Calculated properties

Au2Ag3 (P2/m) | SCAN (remark: doubtful: the k-mesh, or the interpolation on it, may be too coarse) | DOS near E_F (about ±0.2 eV) 0.240 states/eV per atom
PdAg2CuSn2 (Immm), on the lattice of NiAg2CuSn2 | DFT-PBEsol | DOS near E_F (about ±0.2 eV) 0.368 states/eV per atom
Mn2Ga2Si (manganese gallium silicide) (P-3m1), -3% biaxial strain in the (0001) plane, other dimensions held | MGGAC | DOS near E_F (about ±0.2 eV) 0.410 states/eV per atom | spin polarization near the Fermi level -17.91 % | largest local magnetic moment (spin contribution) 2.358 μB
cubic perovskite FeBaO3, +1.2% uniaxial strain along [001] | TM | DOS near E_F (about ±0.2 eV) 0.231 states/eV per atom | spin polarization near the Fermi level -17.18 % | largest local magnetic moment (spin contribution) 2.948 μB | strain energy E_s 1.024 meV per atom | σ_uniaxial (tensile > 0) 2.273 GPa
ZrSn2S3Te3 (P3m1) | hybrid DFT (HSE06) | DOS near E_F (about ±0.2 eV) 0.129 states/eV per atom
Mg-Pd-Ga compound Mg3Pd4Ga2 (P-3m1), +1.2% biaxial strain in the (0001) plane | DFT (r2SCAN) | DOS near E_F (about ±0.2 eV) 0.342 states/eV per atom | mean in-plane stress σ_∥ (positive = tensile) 2.640 GPa
PtRh3Al4 (Im-3m) | LAK | DOS near E_F (about ±0.2 eV) 0.486 states/eV per atom
hexagonal WC (P-6m2), +1.5% uniaxial strain along [11-20] | LAK | DOS near E_F (about ±0.2 eV) 0.120 states/eV per atom